Ge$_2$As$_2$Te$_5$ in P3m1, No. 156
functional: LDA
remark: doubtful: it includes the strain energy of another functional's geometry
energy relative to the P$\bar{3}$m1 ordering with 29% unlike pairs: 14.55 meV atom⁻¹

Sc2Ge2Te5 in P-3m1, P-3m1 order with 14% unlike pairs
functional: PET-OMAD-S (machine-learned potential)
remark: doubtful: it includes the strain energy of another functional's geometry
energy relative to the P$\bar{3}$m1 ordering with 29% unlike pairs: -26.48 meV atom⁻¹